DFT results

AgCaAs (I4/mmm, #139) by DFT (PBEsol) → crystal density 5.795 g/cm³, mean nearest-neighbor separation 2.868 Å, unit cell dimension a 4.147 Å, c-axis lattice parameter 14.86 Å, average Ag-site bond length (8 nearest neighbors) 2.870 Å